Calculated properties

Task: estimate the rev-vdW-DF2//r2SCAN+rVV10 result for the reaction Ta-O-H* + HfCl4 → Ta-O-HfCl3* + HCl (next cycle's ligand exchange; following O-H* + TaCl5 → O-TaCl4* + HCl and then O-TaCl4* + H2O → O-TaCl3(OH)* + HCl and then O-TaCl3(OH)* + H2O → O-TaCl2(OH)2* + HCl and then O-TaCl2(OH)2* + H2O → O-TaCl(OH)3* + HCl and then O-TaCl(OH)3* + H2O → O-Ta(OH)4* + HCl; the grafted Ta is bonded to one O and one OH of the surface) on OH-terminated α-cristobalite SiO2(101), 4.9 single SiOH/nm² (1.63 nm² simulation cell) (remark: not checked against measurements).
Answer: adsorption energy before reaction (negative if bound) -1.80 eV, reaction energy (from the separated reactants to the separated products) -0.76 eV, reaction energy (from the separated reactants to the separated products, at the best site found) -0.88 eV, reaction energy (from the separated reactants to the adsorbed products, before desorption) -0.99 eV and desorption energy of the gaseous product 0.23 eV